Computed values

Y6AlN7 (space group C2/m) by DFT (PBE) (remark: without LO-TO splitting) → highest optical phonon frequency at Γ 565 cm^-1
Tl2YAuCl6 (space group Fm-3m, cubic) by DFT (PBE) (remark: without LO-TO splitting) → highest optical phonon frequency at Γ 291 cm^-1